compound, case, method, remark, result
amorphous InGaZnO_x (In/Ga/Zn molar ratio 1/3/6), O vacancy holding one H (charge 0; with one electron trapped on metals), LAK on r2SCAN geometries, not checked against measurements; a learned potential made the glass; such forms are almost never the stable ones; some sites may ionize in a larger cell, "standard deviation of the full EPR spectrum due to In, Ga and H hyperfine coupling, averaged over 14 sites 56.4 mT; standard deviation σ of the entire electron paramagnetic resonance spectrum due to indium, gallium and hydrogen hyperfine splittings, smallest of 14 sites 2.8 mT; maximum standard deviation of the full EPR spectrum due to In, Ga and H hyperfine coupling among 14 sites 109.9 mT; site-to-site variability (1σ) of the overall EPR envelope width, taken as a standard deviation, from In, Ga and H hyperfine structure (14 sites) 39.6 mT"
amorphous In-Ga-Zn oxide (In:Ga:Zn = 1:4:1), "O vacancy holding one H (charge 0; as H on metal; the missing O was bonded to 1 In, 2 Ga and 1 Zn; nearest metals Ga at 1.8 Å, Zn at 2.1 Å, In at 2.3 Å, Ga at 2.5 Å and Ga at 3.5 Å)", LAK on r2SCAN geometries, not checked against measurements; a learned potential made the glass; it may ionize in a larger cell; this form is never the stable one in HSE06, "standard deviation of the full EPR spectrum due to In, Ga and H hyperfine splittings 107.1 mT; standard deviation of the complete electron paramagnetic resonance line shape from hyperfine coupling to all indium, gallium and hydrogen nuclei but the single largest contributor 29.1 mT; spin-density participation ratio normalised to a cell of about 170 atoms 0.038"
amorphous In-Ga-Zn oxide (In:Ga:Zn = 2:1:3), "O vacancy (charge +1; the missing O was bonded to 1 In and 2 Zn; nearest metals Zn at 1.6 Å, In at 2.0 Å, Zn at 2.5 Å, Zn at 3.3 Å and Zn at 3.4 Å)", HSE06 on r2SCAN geometries, not checked against measurements; a learned potential made the glass; the structure isn't a minimum in HSE06; it may ionize in a larger cell; this form is never the stable one in HSE06, "standard deviation of the full EPR spectrum due to In, Ga and H hyperfine splittings 257.5 mT; standard deviation of the complete electron paramagnetic resonance line shape from hyperfine coupling to all indium, gallium and hydrogen nuclei but the single largest contributor 14.3 mT; spin-density participation ratio normalised to a cell of about 160 atoms 0.042"
amorphous InGaZnO_x (In/Ga/Zn molar ratio 1/2/1), "interstitial H (charge 0; as H on metal; nearest metals Zn at 1.7 Å, Zn at 2.6 Å, Ga at 2.9 Å, Ga at 3.2 Å and Zn at 3.3 Å)", r²SCAN, not checked against measurements; a learned potential made the glass; the structure isn't a minimum in HSE06; this form is never the stable one in HSE06, "standard deviation of the full EPR spectrum due to In, Ga and H hyperfine splittings 17.2 mT; standard deviation of the complete electron paramagnetic resonance line shape from hyperfine coupling to all indium, gallium and hydrogen nuclei but the single largest contributor 2.6 mT; spin-density participation ratio normalised to a cell of about 170 atoms 0.026"
amorphous gallium zinc oxide with an atomic Ga:Zn ratio of 5:1, "O vacancy holding two H (charge +1; as unbonded H and H on metal; the missing O was bonded to 3 Ga; nearest metals Ga at 1.7 Å, Ga at 2.1 Å, Ga at 2.5 Å, Ga at 3.0 Å and Ga at 3.4 Å)", HSE06 on r2SCAN geometries, not checked against measurements; a learned potential made the glass; this form is never the stable one in HSE06, "standard deviation of the full EPR spectrum due to In, Ga and H hyperfine splittings 23.5 mT; standard deviation of the complete electron paramagnetic resonance line shape from hyperfine coupling to all indium, gallium and hydrogen nuclei but the single largest contributor 4.5 mT; spin-density participation ratio normalised to a cell of about 170 atoms 0.016"
amorphous In-Ga-Zn oxide (In:Ga:Zn = 1:1:4), "O vacancy (charge +1; the missing O was bonded to 1 Ga and 2 Zn; nearest metals Zn at 1.8 Å, Ga at 1.9 Å, Zn at 2.3 Å, Zn at 3.5 Å and Zn at 3.6 Å)", r²SCAN, not checked against measurements; a learned potential made the glass; this form is never the stable one in HSE06, "standard deviation of the full EPR spectrum due to In, Ga and H hyperfine splittings 38.6 mT; standard deviation of the complete electron paramagnetic resonance line shape from hyperfine coupling to all indium, gallium and hydrogen nuclei but the single largest contributor 6.4 mT; spin-density participation ratio normalised to a cell of about 160 atoms 0.056"
amorphous InGaZnO4 of low density (4.75 g/cm³), "O vacancy (charge +1; the missing O was bonded to 2 In and 1 Ga; nearest metals In at 1.8 Å, Ga at 2.0 Å, Zn at 3.0 Å, In at 3.1 Å and Ga at 3.4 Å)", LAK on r2SCAN geometries, not checked against measurements; a learned potential made the glass; this form is never the stable one in HSE06, "standard deviation of the full EPR spectrum due to In, Ga and H hyperfine splittings 183.7 mT; standard deviation of the complete electron paramagnetic resonance line shape from hyperfine coupling to all indium, gallium and hydrogen nuclei but the single largest contributor 29.3 mT; spin-density participation ratio normalised to a cell of about 170 atoms 0.050"
amorphous gallium zinc oxide with an atomic Ga:Zn ratio of 1:1, "O vacancy (charge +1; the missing O was bonded to 1 Ga and 2 Zn; nearest metals Ga at 1.6 Å, Zn at 1.9 Å, Zn at 1.9 Å, Zn at 3.4 Å and Zn at 3.5 Å)", r²SCAN, not checked against measurements; a learned potential made the glass; this form is never the stable one in HSE06, "standard deviation of the full EPR spectrum due to In, Ga and H hyperfine splittings 27.3 mT; standard deviation of the complete electron paramagnetic resonance line shape from hyperfine coupling to all indium, gallium and hydrogen nuclei but the single largest contributor 5.4 mT; spin-density participation ratio normalised to a cell of about 160 atoms 0.073"
amorphous In-Ga-Zn oxide (In:Ga:Zn = 2:3:1), "O vacancy (charge +1; the missing O was bonded to 2 Ga and 1 Zn; nearest metals Ga at 1.8 Å, Zn at 2.0 Å, In at 2.5 Å, Ga at 3.0 Å and Zn at 3.2 Å)", LAK on r2SCAN geometries, not checked against measurements; a learned potential made the glass; it may ionize in a larger cell; this form is never the stable one in HSE06, "standard deviation of the full EPR spectrum due to In, Ga and H hyperfine splittings 91.2 mT; standard deviation of the complete electron paramagnetic resonance line shape from hyperfine coupling to all indium, gallium and hydrogen nuclei but the single largest contributor 27.0 mT; spin-density participation ratio normalised to a cell of about 170 atoms 0.038"
a-Ga2O3, "O vacancy holding one H (charge 0; as H on metal; the missing O was bonded to 3 Ga; nearest metals Ga at 1.8 Å, Ga at 1.9 Å, Ga at 2.1 Å, Ga at 3.1 Å and Ga at 3.3 Å)", LAK on r2SCAN geometries, not checked against measurements; a learned potential made the glass; this form is never the stable one in HSE06, "standard deviation of the full EPR spectrum due to In, Ga and H hyperfine splittings 108.0 mT; standard deviation of the complete electron paramagnetic resonance line shape from hyperfine coupling to all indium, gallium and hydrogen nuclei but the single largest contributor 46.8 mT; spin-density participation ratio normalised to a cell of about 180 atoms 0.041"
amorphous In-Ga-Zn oxide (In:Ga:Zn = 5:1:3), "O vacancy (charge +1; the missing O was bonded to 3 In and 1 Zn; nearest metals Zn at 1.9 Å, In at 2.1 Å, In at 2.2 Å, In at 2.8 Å and Zn at 3.0 Å)", r²SCAN, not checked against measurements; a learned potential made the glass; it may ionize in a larger cell; this form is never the stable one in HSE06, "standard deviation of the full EPR spectrum due to In, Ga and H hyperfine splittings 163.4 mT; standard deviation of the complete electron paramagnetic resonance line shape from hyperfine coupling to all indium, gallium and hydrogen nuclei but the single largest contributor 37.6 mT; spin-density participation ratio normalised to a cell of about 170 atoms 0.095"
amorphous InGaZnO_x (In/Ga/Zn molar ratio 2/1/2), "interstitial H (charge 0; as H on metal; nearest metals Zn at 1.7 Å, Zn at 1.8 Å, In at 2.9 Å, In at 3.3 Å and In at 3.5 Å)", r²SCAN, not checked against measurements; a learned potential made the glass; the structure isn't a minimum in HSE06; this form is never the stable one in HSE06, "standard deviation of the full EPR spectrum due to In, Ga and H hyperfine splittings 16.7 mT; standard deviation of the complete electron paramagnetic resonance line shape from hyperfine coupling to all indium, gallium and hydrogen nuclei but the single largest contributor 10.0 mT; spin-density participation ratio normalised to a cell of about 160 atoms 0.054"
amorphous indium gallium oxide with an atomic In:Ga ratio of 1:5, "O vacancy (charge +1; the missing O was bonded to 4 Ga; nearest metals Ga at 1.9 Å, Ga at 2.1 Å, Ga at 2.4 Å, Ga at 2.4 Å and Ga at 3.2 Å)", HSE06 on r2SCAN geometries, not checked against measurements; a learned potential made the glass; this form is never the stable one in HSE06, "standard deviation of the full EPR spectrum due to In, Ga and H hyperfine splittings 104.5 mT; standard deviation of the complete electron paramagnetic resonance line shape from hyperfine coupling to all indium, gallium and hydrogen nuclei but the single largest contributor 25.4 mT; spin-density participation ratio normalised to a cell of about 180 atoms 0.025"
amorphous indium gallium oxide with an atomic In:Ga ratio of 1:1, "O vacancy (charge +1; the missing O was bonded to 1 In and 2 Ga; nearest metals Ga at 1.7 Å, Ga at 1.7 Å, In at 2.6 Å, In at 3.6 Å and In at 3.9 Å)", HSE06 on r2SCAN geometries, not checked against measurements; a learned potential made the glass; this form is never the stable one in HSE06, "standard deviation of the full EPR spectrum due to In, Ga and H hyperfine splittings 63.0 mT; standard deviation of the complete electron paramagnetic resonance line shape from hyperfine coupling to all indium, gallium and hydrogen nuclei but the single largest contributor 28.9 mT; spin-density participation ratio normalised to a cell of about 180 atoms 0.039"
amorphous InGaZnO_x (In/Ga/Zn molar ratio 3/1/2), "O vacancy (charge +1; the missing O was bonded to 1 In, 1 Ga and 2 Zn; nearest metals Zn at 2.1 Å, Zn at 2.1 Å, In at 2.5 Å, Ga at 2.9 Å and Ga at 3.2 Å)", HSE06 on r2SCAN geometries, not checked against measurements; a learned potential made the glass; it may ionize in a larger cell; this form is never the stable one in HSE06, "standard deviation of the full EPR spectrum due to In, Ga and H hyperfine splittings 41.2 mT; standard deviation of the complete electron paramagnetic resonance line shape from hyperfine coupling to all indium, gallium and hydrogen nuclei but the single largest contributor 32.5 mT; spin-density participation ratio normalised to a cell of about 170 atoms 0.072"
amorphous In-Zn oxide (In:Zn = 2:1), "O vacancy (charge +1; the missing O was bonded to 3 In; nearest metals In at 2.0 Å, In at 2.1 Å, In at 2.9 Å, In at 3.2 Å and In at 3.7 Å)", r²SCAN, not checked against measurements; a learned potential made the glass; it may ionize in a larger cell; this form is never the stable one in HSE06, "standard deviation of the full EPR spectrum due to In, Ga and H hyperfine splittings 383.8 mT; standard deviation of the complete electron paramagnetic resonance line shape from hyperfine coupling to all indium, gallium and hydrogen nuclei but the single largest contributor 57.2 mT; spin-density participation ratio normalised to a cell of about 170 atoms 0.068"
amorphous gallium zinc oxide with an atomic Ga:Zn ratio of 1:5, "O vacancy holding one H (charge 0; as H on metal; the missing O was bonded to 1 Ga and 3 Zn; nearest metals Ga at 1.6 Å, Zn at 2.0 Å, Zn at 2.1 Å, Zn at 2.8 Å and Ga at 3.2 Å)", r²SCAN, not checked against measurements; a learned potential made the glass; this form is never the stable one in HSE06, "standard deviation of the full EPR spectrum due to In, Ga and H hyperfine splittings 47.8 mT; standard deviation of the complete electron paramagnetic resonance line shape from hyperfine coupling to all indium, gallium and hydrogen nuclei but the single largest contributor 4.2 mT; spin-density participation ratio normalised to a cell of about 150 atoms 0.054"
amorphous gallium zinc oxide with an atomic Ga:Zn ratio of 1:2, "O vacancy (charge +1; the missing O was bonded to 1 Ga and 2 Zn; nearest metals Zn at 1.7 Å, Ga at 1.9 Å, Zn at 2.5 Å, Zn at 3.4 Å and Zn at 3.4 Å)", LAK on r2SCAN geometries, not checked against measurements; a learned potential made the glass; this form is never the stable one in HSE06, "standard deviation of the full EPR spectrum due to In, Ga and H hyperfine splittings 19.9 mT; standard deviation of the complete electron paramagnetic resonance line shape from hyperfine coupling to all indium, gallium and hydrogen nuclei but the single largest contributor 0.2 mT; spin-density participation ratio normalised to a cell of about 160 atoms 0.055"
amorphous In-Zn oxide (In:Zn = 1:3), "interstitial H (charge 0; as H on metal; nearest metals Zn at 1.8 Å, Zn at 2.0 Å, In at 2.3 Å, In at 3.0 Å and Zn at 3.1 Å)", r²SCAN, not checked against measurements; a learned potential made the glass; the structure isn't a minimum in HSE06; this form is never the stable one in HSE06, "standard deviation of the full EPR spectrum due to In, Ga and H hyperfine splittings 19.0 mT; standard deviation of the complete electron paramagnetic resonance line shape from hyperfine coupling to all indium, gallium and hydrogen nuclei but the single largest contributor 11.4 mT; spin-density participation ratio normalised to a cell of about 150 atoms 0.046"
amorphous indium zinc oxide with an atomic In:Zn ratio of 1:2, "interstitial H (charge 0; as H on metal; nearest metals Zn at 2.2 Å, In at 2.5 Å, In at 2.6 Å, In at 2.9 Å and Zn at 3.0 Å)", HSE06 on r2SCAN geometries, not checked against measurements; a learned potential made the glass; the structure isn't a minimum in HSE06; this form is never the stable one in HSE06, "standard deviation of the full EPR spectrum due to In, Ga and H hyperfine splittings 25.9 mT; standard deviation of the complete electron paramagnetic resonance line shape from hyperfine coupling to all indium, gallium and hydrogen nuclei but the single largest contributor 14.3 mT; spin-density participation ratio normalised to a cell of about 160 atoms 0.024"
amorphous indium gallium oxide with an atomic In:Ga ratio of 1:2, "O vacancy (charge +1; the missing O was bonded to 3 Ga; nearest metals Ga at 1.6 Å, Ga at 1.9 Å, Ga at 2.2 Å, In at 3.2 Å and Ga at 3.7 Å)", r²SCAN, not checked against measurements; a learned potential made the glass; this form is never the stable one in HSE06, "standard deviation of the full EPR spectrum due to In, Ga and H hyperfine splittings 68.5 mT; standard deviation of the complete electron paramagnetic resonance line shape from hyperfine coupling to all indium, gallium and hydrogen nuclei but the single largest contributor 34.5 mT; spin-density participation ratio normalised to a cell of about 180 atoms 0.042"
amorphous indium zinc oxide with an atomic In:Zn ratio of 1:1, "interstitial H (charge 0; as H on metal; nearest metals Zn at 1.7 Å, Zn at 1.8 Å, In at 2.4 Å, Zn at 3.2 Å and In at 3.3 Å)", HSE06 on r2SCAN geometries, not checked against measurements; a learned potential made the glass; the structure isn't a minimum in HSE06; this form is never the stable one in HSE06, "standard deviation of the full EPR spectrum due to In, Ga and H hyperfine splittings 15.2 mT; standard deviation of the complete electron paramagnetic resonance line shape from hyperfine coupling to all indium, gallium and hydrogen nuclei but the single largest contributor 10.5 mT; spin-density participation ratio normalised to a cell of about 160 atoms 0.048"
amorphous In-Ga-Zn oxide (In:Ga:Zn = 4:2:3), "O vacancy holding one H (charge 0; as H on metal; the missing O was bonded to 1 In, 1 Ga and 2 Zn; nearest metals In at 1.7 Å, In at 2.2 Å, In at 2.3 Å, Zn at 2.9 Å and Ga at 3.4 Å)", r²SCAN, not checked against measurements; a learned potential made the glass; this form is never the stable one in HSE06, "standard deviation of the full EPR spectrum due to In, Ga and H hyperfine splittings 238.7 mT; standard deviation of the complete electron paramagnetic resonance line shape from hyperfine coupling to all indium, gallium and hydrogen nuclei but the single largest contributor 58.2 mT; spin-density participation ratio normalised to a cell of about 170 atoms 0.063"
amorphous InGaZnO_x (In/Ga/Zn molar ratio 2/1/1), "O vacancy holding one H (charge 0; as H on metal; the missing O was bonded to 3 In and 1 Zn; nearest metals Ga at 1.7 Å, In at 1.8 Å, In at 2.3 Å, Zn at 2.9 Å and In at 3.6 Å)", HSE06 on r2SCAN geometries, not checked against measurements; a learned potential made the glass; this form is never the stable one in HSE06, "standard deviation of the full EPR spectrum due to In, Ga and H hyperfine splittings 114.0 mT; standard deviation of the complete electron paramagnetic resonance line shape from hyperfine coupling to all indium, gallium and hydrogen nuclei but the single largest contributor 63.0 mT; spin-density participation ratio normalised to a cell of about 170 atoms 0.036"
amorphous In-Ga-Zn oxide (In:Ga:Zn = 4:1:1), "interstitial H (charge 0; as H on metal; nearest metals Zn at 1.7 Å, In at 2.7 Å, In at 2.7 Å, In at 2.8 Å and In at 3.0 Å)", r²SCAN, not checked against measurements; a learned potential made the glass; this form is never the stable one in HSE06, "standard deviation of the full EPR spectrum due to In, Ga and H hyperfine splittings 18.4 mT; standard deviation of the complete electron paramagnetic resonance line shape from hyperfine coupling to all indium, gallium and hydrogen nuclei but the single largest contributor 10.5 mT; spin-density participation ratio normalised to a cell of about 170 atoms 0.028"
amorphous InGaZnO_x (In/Ga/Zn molar ratio 5/1/6), "O vacancy (charge +1; the missing O was bonded to 1 In, 1 Ga and 2 Zn; nearest metals Zn at 1.8 Å, Zn at 1.8 Å, In at 2.6 Å, Ga at 2.9 Å and Zn at 3.5 Å)", LAK on r2SCAN geometries, not checked against measurements; a learned potential made the glass; it may ionize in a larger cell; this form is never the stable one in HSE06, "standard deviation of the full EPR spectrum due to In, Ga and H hyperfine splittings 13.0 mT; standard deviation of the complete electron paramagnetic resonance line shape from hyperfine coupling to all indium, gallium and hydrogen nuclei but the single largest contributor 10.6 mT; spin-density participation ratio normalised to a cell of about 160 atoms 0.070"
amorphous In-Ga-Zn oxide (In:Ga:Zn = 1:3:2), O vacancy holding one H (charge 0; with one electron trapped on metals), r²SCAN, not checked against measurements; a learned potential made the glass; such forms are almost never the stable ones; some sites may ionize in a larger cell, "standard deviation of the full EPR spectrum due to In, Ga and H hyperfine coupling, averaged over 18 sites 138.8 mT; standard deviation σ of the entire electron paramagnetic resonance spectrum due to indium, gallium and hydrogen hyperfine splittings, smallest of 18 sites 49.4 mT; maximum standard deviation of the full EPR spectrum due to In, Ga and H hyperfine coupling among 18 sites 481.3 mT; site-to-site variability (1σ) of the overall EPR envelope width, taken as a standard deviation, from In, Ga and H hyperfine structure (18 sites) 105.4 mT"
a-In2O3, "O vacancy (charge +1; the missing O was bonded to 4 In; nearest metals In at 2.0 Å, In at 2.3 Å, In at 2.4 Å, In at 2.8 Å and In at 4.0 Å)", LAK on r2SCAN geometries, not checked against measurements; a learned potential made the glass; it may ionize in a larger cell; this form is never the stable one in HSE06, "standard deviation of the full EPR spectrum due to In, Ga and H hyperfine splittings 351.0 mT; standard deviation of the complete electron paramagnetic resonance line shape from hyperfine coupling to all indium, gallium and hydrogen nuclei but the single largest contributor 30.8 mT; spin-density participation ratio normalised to a cell of about 180 atoms 0.046"
amorphous In-Ga-Zn oxide (In:Ga:Zn = 1:1:2), "interstitial H (charge 0; as H on metal; nearest metals Zn at 1.8 Å, Zn at 1.8 Å, Ga at 2.5 Å, Zn at 2.9 Å and Zn at 3.0 Å)", HSE06 on r2SCAN geometries, not checked against measurements; a learned potential made the glass; the structure isn't a minimum in HSE06; this form is never the stable one in HSE06, "standard deviation of the full EPR spectrum due to In, Ga and H hyperfine splittings 16.2 mT; standard deviation of the complete electron paramagnetic resonance line shape from hyperfine coupling to all indium, gallium and hydrogen nuclei but the single largest contributor 2.6 mT; spin-density participation ratio normalised to a cell of about 160 atoms 0.038"
amorphous In-Ga oxide (In:Ga = 3:1), "O vacancy (charge +1; the missing O was bonded to 2 In and 1 Ga; nearest metals Ga at 2.0 Å, In at 2.3 Å, In at 2.4 Å, Ga at 2.9 Å and In at 3.5 Å)", LAK on r2SCAN geometries, not checked against measurements; a learned potential made the glass; it may ionize in a larger cell; this form is never the stable one in HSE06, "standard deviation of the full EPR spectrum due to In, Ga and H hyperfine splittings 77.5 mT; standard deviation of the complete electron paramagnetic resonance line shape from hyperfine coupling to all indium, gallium and hydrogen nuclei but the single largest contributor 59.2 mT; spin-density participation ratio normalised to a cell of about 180 atoms 0.087"
amorphous In-Ga-Zn oxide (In:Ga:Zn = 10:1:1), "O vacancy (charge +1; the missing O was bonded to 3 In and 1 Zn; nearest metals In at 2.2 Å, In at 2.2 Å, Zn at 2.7 Å, In at 2.8 Å and Zn at 3.7 Å)", r²SCAN, not checked against measurements; a learned potential made the glass; this form is never the stable one in HSE06, "standard deviation of the full EPR spectrum due to In, Ga and H hyperfine splittings 464.0 mT; standard deviation of the complete electron paramagnetic resonance line shape from hyperfine coupling to all indium, gallium and hydrogen nuclei but the single largest contributor 32.6 mT; spin-density participation ratio normalised to a cell of about 180 atoms 0.036"
amorphous indium gallium oxide with an atomic In:Ga ratio of 2:1, "O vacancy (charge +1; the missing O was bonded to 2 In and 1 Ga; nearest metals Ga at 1.8 Å, In at 2.2 Å, In at 2.6 Å, In at 3.2 Å and In at 3.4 Å)", LAK on r2SCAN geometries, not checked against measurements; a learned potential made the glass; it may ionize in a larger cell; this form is never the stable one in HSE06, "standard deviation of the full EPR spectrum due to In, Ga and H hyperfine splittings 93.9 mT; standard deviation of the complete electron paramagnetic resonance line shape from hyperfine coupling to all indium, gallium and hydrogen nuclei but the single largest contributor 60.8 mT; spin-density participation ratio normalised to a cell of about 180 atoms 0.050"